First-principles data

With r²SCAN+rVV10, against HSE06's band edges, we obtain for the H interstitial (H_i) in SnSCNF [No. 62] a defect's deepest level, from the nearer band edge of 1.65 eV, a defect's donor level, below the conduction-band bottom of 1.65 eV, a defect's acceptor level, above the valence-band top of 1.91 eV and a formation energy of interstitial H⁺ at the valence-band top of -0.03 eV.
Calculations on Be on Al's site in Al2BiP [I-42d] with r²SCAN+rVV10, against HSE06's band edges yield a defect's deepest level, from the nearer band edge of 0.05 eV and a dopant acceptor level above the valence-band top of 0.05 eV.
With r²SCAN, against HSE06's band edges, we obtain for the Al interstitial (Al_i) in ZnMg2O3 [No. 164] a defect's deepest level, from the nearer band edge of 1.52 eV.
With r²SCAN+rVV10, against HSE06's band edges, we obtain for a Be substitutional on Al (Be_Al) in Al2GeI8 [No. 12] a defect's deepest level, from the nearer band edge of 1.00 eV and a dopant acceptor level above the valence-band top of 1.00 eV.